DFT results

formula, symmetry, theory, result
La₆Pd₅Ag, "Immm, #71", r2SCAN meta-GGA, shortest La–Pd distance 3.07 Å; shortest La–Ag distance 3.23 Å
NbRh₄Pt₄, "I4/mmm, #139", r2SCAN meta-GGA, shortest Pt–Pt bond length 2.72 Å; shortest Nb–Rh distance 2.74 Å
YAgGe₂, "P2₁/m, #11", r2SCAN meta-GGA, theoretical electronic band gap 0.00 eV
SrAg₂CrF₈, "P2/m, #10", r²SCAN+U, N_4d(EF) of Ag in states/(eV·Ag atom) 0.30; N_4d(EF) of Sr in states/(eV·Sr atom) 0.003; N_3d(EF) of Cr in states/(eV·Cr atom) 0.14; N_2p(EF) of F in states/(eV·F atom) 0.039
KYPo₂, "R3̄m, #166", r²SCAN+rVV10, electron density-of-states effective mass 1.4 m_0; effective density of states in the conduction band at 300 K 4.3e+19 per cm³; energy separation between the two lowest conduction bands 1.67 eV; hole mass 0.45 m_0; hole density-of-states effective mass 0.87 m_0; NV (300 K) 2e+19 per cm³
LiIn₂NpBr₆, "P2₁/c, #14", r²SCAN+U, average Bader charge of Li 0.92 e; average Bader charge of In 0.76 e; average Bader charge of Np 1.99 e; average Bader charge of Br -0.74 e
Ag₂HP₃O₉, "P1̄, #2", r2SCAN meta-GGA, enthalpy of formation -1.76 eV atom⁻¹
MgCd₂O₃, "Cc, #9", r2SCAN meta-GGA, average Bader charge of Mg 1.73 e; average Bader charge of Cd 1.18 e; average Bader charge of O -1.37 e